| Compound | Space group | Case | Theory | Remark | Result |
|---|---|---|---|---|---|
| Mn3Ge | Pm-3n | (211) face | r²SCAN | - | E_surf 1.10 J/m2 |
| Sc2Te | P63/mmc | - | r2SCAN+rVV10 | - | modulus of rigidity 33 GPa; E-modulus 84 GPa |
| PtSi2P4 | P2/m | - | r2SCAN+rVV10 | - | volume per atom 19.0 Å^3/atom |
| BaAu2S2 | I41/amd | (001) surface | r²SCAN | - | E_surf 0.54 J/m2 |
| GeSi2O2 | P2221 | - | r²SCAN | - | mass per unit volume 3.21 g/cm^3; energy above the convex hull of competing phases 65 meV atom⁻¹; cohesive energy (E_coh) 5.53 eV per atom |
| CuIn2O4 | Imma | - | r2SCAN+U | - | formation energy per atom -1.52 eV per atom |
| ZnAl6SiP8 | Imm2 | - | LAK | - | mass per unit volume 2.55 g/cm^3; energy above the convex hull of competing phases 32 meV atom⁻¹ |
| Sr2YBiSe5 | Pnma | - | r2SCAN+rVV10 | - | mass per unit volume 5.50 g/cm^3; energy above the convex hull of competing phases 38 meV atom⁻¹; cohesive energy (E_coh) 4.47 eV per atom |
| Nb5B3 | Pmc21 | - | r²SCAN | - | magnetic moment 0.00 μ_B/atom |
| ScSiBi4 | C2/m | - | r2SCAN+rVV10 | - | volume per atom 30.2 Å^3/atom |
| TiMo3Sn2 | P42/mmc | - | r²SCAN | - | volume per atom 17.3 Å^3/atom |
| Th3P4-type Th3As4 | - | - | r2SCAN+rVV10 | - | volume per atom 24.9 Å^3/atom |
| Ga2GeTe4 | Pnma | - | r2SCAN+rVV10 | - | theoretical band-gap energy 0.00 eV |
| Fe2SiO3Se | I4/mmm | - | r2SCAN+rVV10 | - | mass per unit volume 4.01 g/cm^3; energy above the convex hull of competing phases 74 meV atom⁻¹; cohesive energy (E_coh) 5.47 eV per atom |
| LiSi2N3 | Cmc21 | - | derived from r2SCAN and from AFQMC on cohesion (with the RPA's size correction) | - | E_coh/V (AFQMC) 0.580 eV/Å³ |
| BeCN2 | Pbcm | - | r²SCAN | - | magnetic moment 0.00 μ_B/atom |
| CoBe2Si | Fm-3m | - | r²SCAN | - | magnetic moment 0.00 μ_B/atom |
| TiNb2O5 | P-1 | - | r2SCAN+U | - | mass per unit volume 5.47 g/cm^3; energy above the convex hull of competing phases 29 meV atom⁻¹ |
| CaMgFe2O5 | Cmcm | - | r2SCAN+U | - | formation energy per atom -2.36 eV per atom |
| AlIr(OH)6 | P21 | - | r²SCAN | - | magnetic moment 0.00 μ_B/atom |
| Ba2RuO6 | C2/m | - | r²SCAN | - | volume per atom 15.1 Å^3/atom |
| Cs2ErInBr6 | C2/c | - | HSE06, on r2SCAN+rVV10's cells | 4f levels left out | pressure coefficient of the HSE06 band gap -148.2 meV per GPa; HSE06 band gap volume deformation potential 2.38 eV |
| Cu3Co3Se8 | R-3m | double counting: fixed, bands: pbesol, kelvin: 600 | PBEsol+DMFT at 600 K with a fixed double counting | - | proportion of states on the magnetic ions at the poorer edge of the DMFT band gap, defined as 0 if the gap is absent or set by a broad band 0.00 % |
| Hf7SiO16 | P1 | - | HSE06 | - | theoretical band-gap energy 6.10 eV |